DFT results

Q: What does DD-PBE0 give for an O vacancy in amorphous InGaZnO4 (cooled at 3 K/ps) (remark: a learned potential made the glass; may be too deep; leaves out levels buried in the valence band; some of its traps are shallow in r2SCAN, and may ionise in a larger cell)?
A: The standard deviation over sites of the occupied Kohn-Sham defect level, charge 0 is 0.41 eV.